Ge3Si3N8 (P-6), B_Si, 1 in every 6 substituted | GGA-PBE | lattice constant a: 7.832 Å | lattice constant c: 2.986 Å | mean distance from the doped site to its 4 nearest neighbours: 1.624 Å | change in volume per atom: -2.322 %
AlB2-type scandium diboride | r²SCAN | density of states within about 0.4 eV of the Fermi level: 0.273 states/eV per atom